Tm2CuB4O10 in #14 by r2SCAN (remark: 4f levels left out) => E_hull 1 meV per atom, density 6.69 g/cm^3, total mag. moment w/o 4f contribution 1 μB per formula unit
Ba4SrAl6 in #187 by r2SCAN => average imaginary part of the interband relative permittivity (800–2500 nm) 27
Mn3FeS6 in #148 by r2SCAN => C15 2.5 GPa
ScPtAlSi in #36 by r2SCAN => calculated bandgap energy 0.0 eV
Al3Np(BO3)4 in #5 by r2SCAN shifted to the HSE06 gap => direct absorption onset at α = 1 μm⁻¹ 3.89 eV, calculated E_onset − E_g 0.02 eV, direct absorption onset at α = 10 μm⁻¹ 8.53 eV, optical absorption coefficient for vertical transitions at a wavelength of 589 nm 0.00 per μm, photovoltaic efficiency limit of a 0.5 μm film from direct optical transitions 0.1 %
Ra2P7I in #11 by r2SCAN+rVV10 => EFG V_zz (I) -5.93 ×10²¹ V/m², η_Q(I) 0.39, size of the I NMR quadrupolar coupling C_Q 98.6 MHz, I NQR frequency ν_NQR (highest line) 28.8 MHz
barium hydroxide chloride in #62 by r2SCAN => EFG V_zz (Ba) 4.62 ×10²¹ V/m², η_Q(Ba) 0.26, size of the Ba NMR quadrupolar coupling C_Q 26.4 MHz, Ba NQR frequency ν_NQR (highest line) 13.3 MHz, EFG V_zz (O) 13.3 ×10²¹ V/m², η_Q(O) 0.04
Hf2FeAl3 in #194 by r2SCAN => Fermi-level DOS projected onto Hf 5d orbitals (per eV per Hf atom) 0.83, Fermi-level DOS projected onto Fe 3d orbitals (per eV per Fe atom) 0.93, Fermi-level DOS projected onto Al 3p orbitals (per eV per Al atom) 0.14